With RPBE, we obtain for Mo-for-Si substitution at the (011) twin interface in TiSi2 with the C54 structure (one solute per 1.13 nm² of boundary, lattice parameters ordered a < b < c) (remark: not checked against measurements) an impurity segregation energy at the most favourable site with respect to a substitutional lattice site in bulk TiSi2 (negative = exothermic) of -0.37 eV.